{"compound": "Nb14MoIr", "space_group": "P4/mmm, tetragonal", "method": "r2SCAN meta-GGA", "R at λ = 450 nm [%]": 59, "R at λ = 550 nm [%]": 61, "R at λ = 633 nm [%]": 62, "R at λ = 650 nm [%]": 62}
{"compound": "ErNiGe3", "space_group": "Cmmm, orthorhombic", "method": "r2SCAN meta-GGA", "Im ε_inter at ħω = 0.5 eV": 31, "Im ε_inter at ħω = 0.75 eV": 27, "Im ε_inter at ħω = 1 eV": 21, "Im ε_inter at ħω = 1.25 eV": 26, "Im ε_inter at ħω = 1.5 eV": 25, "Im ε_inter at ħω = 2 eV": 21}
{"compound": "Ba2InSn3", "space_group": "Fmmm, orthorhombic", "method": "r2SCAN meta-GGA", "calculated band gap in the presence of spin-orbit coupling [eV]": 0.00}
{"compound": "Li2RhPtCd2In2", "space_group": "P-4m2, tetragonal", "method": "r2SCAN meta-GGA", "occupation n_4d per Rh atom": 8.7, "normalized first moment of the occupied Rh 4d projected density of states about EF [eV]": -2.06, "occupation n_5d per Pt atom": 9.2, "normalized first moment of the occupied Pt 5d projected density of states about EF [eV]": -3.24, "occupation n_4d per Cd atom": 10, "normalized first moment of the occupied Cd 4d projected density of states about EF [eV]": -9.12}
{"compound": "Zr2Mo4C3As3", "space_group": "C2/c", "method": "r2SCAN meta-GGA", "normalized first moment of the occupied As 4s projected density of states about EF [eV]": -11.77, "occupation n_4p per As atom": 3.6, "normalized first moment of the occupied As 4p projected density of states about EF [eV]": -3.89}
{"compound": "Cu2NiAsO6", "space_group": "C2/c, monoclinic", "method": "r2SCAN+U", "electric field gradient Vzz at Cu [×10²¹ V/m²]": -16.9, "asymmetry parameter η of the Cu EFG tensor": 0.17, "Cu quadrupolar coupling magnitude [MHz]": 90.0, "highest-frequency Cu NQR line [MHz]": 45.2, "electric field gradient Vzz at Ni [×10²¹ V/m²]": -3.62, "asymmetry parameter η of the Ni EFG tensor": 0.00}
{"compound": "Cs2Cu2Te3", "space_group": "P-1, triclinic", "method": "r2SCAN+rVV10 shifted to the HSE06 gap", "long-wavelength refractive index": 2.91, "high-frequency dielectric constant ε∞": 8.47, "RI at 589 nm": 3.23, "Δn (long-wavelength limit)": 1.038, "589 nm birefringence": 1.625, "direct absorption onset at α = 1 μm⁻¹ [eV]": 1.31}
{"compound": "K2SrInAs2", "space_group": "Pmc21, orthorhombic", "method": "r2SCAN+rVV10", "dNN(In–As) [Å]": 2.67, "dNN(Sr–As) [Å]": 3.22, "dNN(K–As) [Å]": 3.30}
{"compound": "ordered Mg0.25Cd0.75S", "space_group": "P-43m, cubic", "method": "r2SCAN+rVV10", "B/G": 3.67, "speed of sound (longitudinal) [km s⁻¹]": 4.51, "speed of sound (transverse waves) [km s⁻¹]": 2.02, "Debye velocity [km s⁻¹]": 2.28, "Debye characteristic temperature [K]": 234, "minimum lattice thermal conductivity κ_min [W m-1 K-1]": 0.57}
{"compound": "ZnSiP", "space_group": "C2/m, monoclinic", "method": "r2SCAN meta-GGA", "Zn 3d partial density of states at the Fermi level per eV per Zn atom": 0.001, "Si 3p partial density of states at the Fermi level per eV per Si atom": 0.007, "P 3p partial density of states at the Fermi level per eV per P atom": 0.010}
{"compound": "Na3CrPu2Se6", "space_group": "C2/m, monoclinic", "method": "r2SCAN meta-GGA", "electron effective mass at 7° from the a axis [m₀]": 1.3, "conduction-band effective mass along b [m₀]": 3.0, "effective electron mass at 7° to the ab-plane normal [m₀]": 4.5}
{"compound": "(NH4)2PtCl6", "space_group": "Fm-3m, cubic", "method": "r2SCAN+rVV10 shifted to the HSE06 gap", "long-wavelength refractive index": 1.94, "high-frequency dielectric constant ε∞": 3.77, "RI at 589 nm": 2.02, "Abbe value": 17, "direct absorption onset at α = 1 μm⁻¹ [eV]": 3.54, "calculated optical absorption onset relative to Eg [eV]": 0.52, "observed": "refractive index 1.843 (single crystal)"}
{"compound": "NiRuPt2", "space_group": "Pmmm", "method": "r2SCAN meta-GGA", "mean Ni Bader volume [Å3]": 10.3, "mean Ru Bader volume [Å3]": 13.2, "mean Pt Bader volume [Å3]": 16.0}
{"compound": "Sr2CuNpO6", "space_group": "C2/m, monoclinic", "method": "r2SCAN+U", "occupation n_3d per Cu atom": 9.2, "Cu 3d-band center vs. VBM (occupied states) [eV]": -3.55, "occupation n_6d per Np atom": 1.7, "Np 6d-band center vs. VBM (occupied states) [eV]": -3.77, "occupation n_5f per Np atom": 3.7, "Np 5f-band center vs. VBM (occupied states) [eV]": -1.73}
{"compound": "FeWO3F2", "space_group": "Cmcm, orthorhombic", "method": "r2SCAN+U", "B0 [GPa]": 102}
{"compound": "Cs2NaCuCl6", "space_group": "Fm-3m", "method": "HSE06 hybrid DFT", "largest sphere-integrated Cu moment magnitude [μB]": 0.87, "largest sphere-integrated Cl moment magnitude [μB]": 0.14}